| Crystal | Space group | Theory | Result |
|---|---|---|---|
| Ba2 Nb2 O7 | Cmc21 | r2SCAN with spin–orbit coupling | valence-band spin splitting 1 meV; SOC-induced conduction-band spin splitting 0.00 meV; conduction-band spin-splitting coefficient α 0.06 eV Å |
| Br1 Ce1 O4 Ta1 | C2/m | r2SCAN with spin–orbit coupling | valence-band spin splitting 0.00 meV; k-linear spin-splitting coefficient of the valence band 0.00 eV Å; SOC-induced conduction-band spin splitting 0.00 meV; conduction-band spin-splitting coefficient α 0.00 eV Å |
| BiTiSbO6 | P312 | r2SCAN with spin–orbit coupling | valence-band spin splitting 0.00 meV; SOC-induced conduction-band spin splitting 47 meV; conduction-band spin-splitting coefficient α 0.54 eV Å |
| Cl2 F6 Ga2 Pb1 | P-3m1 | r2SCAN with spin–orbit coupling | valence-band spin splitting 0.00 meV; k-linear spin-splitting coefficient of the valence band 0.00 eV Å; SOC-induced conduction-band spin splitting 0.00 meV; conduction-band spin-splitting coefficient α 0.00 eV Å |
| C11H9Cl2NO6 | P-1 | r2SCAN with spin–orbit coupling | valence-band spin splitting 0.00 meV; k-linear spin-splitting coefficient of the valence band 0.00 eV Å; SOC-induced conduction-band spin splitting 0.00 meV; conduction-band spin-splitting coefficient α 0.00 eV Å |
| YCuSnSe3 | P21/m | r2SCAN with spin–orbit coupling | valence-band spin splitting 0.00 meV; k-linear spin-splitting coefficient of the valence band 0.00 eV Å; SOC-induced conduction-band spin splitting 0.00 meV; conduction-band spin-splitting coefficient α 0.00 eV Å |
| Ca2 Np1 O6 Rb1 | R3 | r2SCAN with spin–orbit coupling | valence-band spin splitting 44 meV; k-linear spin-splitting coefficient of the valence band 0.21 eV Å; SOC-induced conduction-band spin splitting 29 meV |
| H2 Mg1 O8 S2 | P21/c | r2SCAN with spin–orbit coupling | valence-band spin splitting 0.00 meV; k-linear spin-splitting coefficient of the valence band 0.00 eV Å; SOC-induced conduction-band spin splitting 0.00 meV; conduction-band spin-splitting coefficient α 0.00 eV Å |